At the PET-OMat-S+D3(BJ) (machine-learned potential) level, C6H2Br2N2O (P2_12_12_1) (remark: doubtful: it relaxed to a cell whose proportions differ from the given one's by over 8%; without LO-TO splitting) shows a top zone-centre optical mode of 3173 cm-1.
At the LDA level, Ag3AlGa2S6 (P31m) (P31m order with 33% unlike pairs) (remark: doubtful: it includes the strain energy of another functional's geometry) shows a formation energy per atom of -0.6 eV/atom.
At the r2SCAN level, Ni3Au4 (I4/mmm) (antiferromagnetic order between adjacent (110) planes) shows a calculated electronic band gap of 0.0 eV.
At the r2SCAN level, Ag5Au2 (I4/mmm) (+1% biaxial strain in the (100) plane) shows a ΔE vs. the undeformed cell of 2.041 meV/atom and an average of the two in-plane principal stresses (tension taken as positive) of 1.909 GPa.
According to MVS, C10H10O4Se2 (P-1) has a calculated electronic band gap of 3.3 eV.
At the r2SCAN level, YNaSn2S4 (P2/m) shows a V/N of 24 A^3/atom.
At the PBEsol level, PdAu4Ag3 (I4/mmm) (-1.2% biaxial strain in the (001) plane) shows a calculated electronic band gap of 0.0 eV.
According to PBEsol, Ta2TiMo5 (I4/mmm) has a C33 of 409.1 GPa, a C44 of 68.05 GPa, a Poisson's ratio from the Hill-averaged bulk and shear moduli of 0.342, a longitudinal wave speed c_L in a polycrystal of 5.513 km/s, a polycrystalline shear wave velocity of 2.703 km/s and a Debye temperature from elastic constants of 360.3 K.
According to HSE06, Fe6Ga2Al (C2/m) has a net magnetic moment μ of 1.8 Bohr magnetons per atom.
At the r2SCAN level, Na3CrH6 (C2/m) ((001) biaxial strain, ε = -1.5%) shows a largest local magnetic moment (spin contribution) of 2.976 μB, an optical transition energy (median) of 6.802 eV, a ΔE vs. the undeformed cell of 1.155 meV/atom and an average of the two in-plane principal stresses (tension taken as positive) of -1.071 GPa.
At the r²SCAN+D3(BJ) level, ethenetetracarbonitrile (P2_1/c) (+1.6% (010) biaxial strain, out-of-plane dimension fixed) shows an effective mass of electrons of 1.49 m_0.
At the PBEsol level, Pt4Cu2InGa (I4/mmm) shows an electronic density of states near the Fermi level (within about 0.2 eV) of 0.227 states/eV per atom.
At the PET-OMat-S (machine-learned potential) level, La2NiAl4Ge2 (I4/mmm) shows a formation energy per atom of -0.6 eV/atom.
At the PET-OMat-S (machine-learned potential) level, HfRuGe (Ima2) (remark: without LO-TO splitting) shows a top zone-centre optical mode of 282 cm-1.
At the PET-OMat-S (machine-learned potential) level, MnGa2Al6 (P-62m) (P-62m ordering, 67% unlike pairs) (remark: not the ground state) shows a ΔE relative to the P-62m ordered structure (0% unlike pairs) of 105.1 meV/atom.
At the mBEEF level, tetragonal triuranium silicide shows an electronic density of states near the Fermi level (within about 0.4 eV) of 1.974 states/eV per atom.
According to PBEsol, K3NaAu2As2 (Pm) (at p = 4 GPa) has a calculated electronic band gap of 0.6 eV.
According to HSEsol, NaAlSe2 (I-42d) has a calculated direct gap E_g,dir of 3.509 eV and a hole eff. mass (directional harmonic avg.) of 0.575 m_0.
According to GW (G0W0@r²SCAN), C13H11Br2N2Sb (Cm) ((001) biaxial strain, ε = -0.8%) has a calculated electronic band gap of 4.2 eV.
At the PBEsol level, CrFe5In2 (I4/mmm) (remark: doubtful) shows a unit-cell parameter c of 11.68 Å.
According to mBJ, ytterbium orthoniobate (I4_1/amd) (remark: 4f levels left out) has a hole eff. mass (directional harmonic avg.) of 1.797 m_0.
According to PBEsol+DMFT, Ta8Co (I4/mmm) ((001) biaxial strain, ε = -1%) has a calculated electronic band gap of 0.0 eV.
At the PBEsol level, RhCuO3 (C2/m) (in the unit cell of CoCuO3) (remark: doubtful: the average over energy may be far from the value at the Fermi level itself, and can even change the other way) shows an electronic density of states near the Fermi level (within about 0.2 eV) of 0.605 states/eV per atom.
At the MACE-MPA-0 (machine-learned potential) level, CoNi2Cu3Sn6 (P3m1) shows a lowest zone-center optical phonon frequency (negative if imaginary) of 46.96 cm-1.
According to PET-OMAD-S (machine-learned potential), Pb3Se4 (C2/m) has a formation energy per atom of -0.3 eV/atom.
According to HSE06, zircon gadolinium orthovanadate (uniaxial ε_[110] = +1.5%, ε_⊥ = 0) has a net magnetic moment μ of 1.2 Bohr magnetons per atom.
At the SevenNet-0 (machine-learned potential) level, LuRu2GeSi (I4mm) shows a formation energy per atom of -0.8 eV/atom.
According to PET-OMat-S (machine-learned potential), Ni4FeGa5 (P4/mmm) (remark: without LO-TO splitting) has a top zone-centre optical mode of 241 cm-1.
As measured, Cu3VSe4 (P-43m) has a = 5.569 Å (sulvanite type). According to r2SCAN, sulvanite-type copper vanadium selenide (input structure: Cmm2, No. 35) has a crystallographic density D_x of 5.313 g/cm³, a mean NN distance of 2.366 Å, an a of 5.585 Å and a shortest distance between copper and a neighbouring atom of 2.396 Å.
At the PBEsol level, CsK2I3 (P-3m1) shows a lowest zone-center optical phonon frequency (negative if imaginary) of 37.68 cm-1.
As measured, unstrained As2Te3 (monoclinic, C2/m) has a band gap of 1.0 eV (0 K). According to HSE06+D3, β-diarsenic tritelluride (uniaxial ε_[0001] = +2.4%, ε_⊥ = 0) has a calculated direct gap E_g,dir of 0.557 eV.
According to PBEsol, SnSiP2 (I-42d) has a formation energy per atom of 0.0 eV/atom.